Simulation summary

[LAK with a full core hole on r2SCAN geometries] amorphous In-Zn oxide (In:Zn = 5:1), O atom (of a hydroxyl; neighbours In at 2.24 Å (which has 6 O), In at 2.37 Å (6 O), In at 2.46 Å (6 O); H at 0.971 Å; 0.97 Å from the defect) at interstitial H (charge +1; as a hydroxyl; nearest metals In at 2.7 Å, Zn at 2.7 Å, In at 2.8 Å, In at 2.9 Å and In at 3.2 Å), 1 eV broadening, energy scale calibrated to ZnO's measured peak (remark: such values missed their lab check; a learned potential made the glass; includes a lasting rearrangement of the glass): O K-edge onset energy (σ = 0.25 Mb) = 532.98 eV, normalized first moment of the O K-edge XAS spectrum over 528–548 eV = 538.84 eV, photon energy of the 1st of 2 absorption maxima at the oxygen K edge = 535.2 eV, O K-edge absorption peak energy (2nd of 2 peaks) = 539.3 eV
[r2SCAN with a full core hole] a-InZnO (In:Zn = 1:5), O atom (of a hydroxyl; neighbours Zn at 1.94 Å (which has 4 O), Zn at 1.97 Å (4 O), Zn at 2.40 Å (4 O); H at 1.014 Å; 1.01 Å from the defect) at interstitial H (charge +1; as a hydroxyl; nearest metals Zn at 2.3 Å, Zn at 2.4 Å, Zn at 2.5 Å, Zn at 2.6 Å and Zn at 3.1 Å), 1 eV broadening, energy scale calibrated to ZnO's measured peak (remark: such values missed their lab check; a learned potential made the glass): O K-edge onset energy (σ = 0.25 Mb) = 533.19 eV, normalized first moment of the O K-edge XAS spectrum over 528–548 eV = 539.50 eV, photon energy of the 1st of 2 absorption maxima at the oxygen K edge = 536.4 eV, O K-edge absorption peak energy (2nd of 2 peaks) = 539.7 eV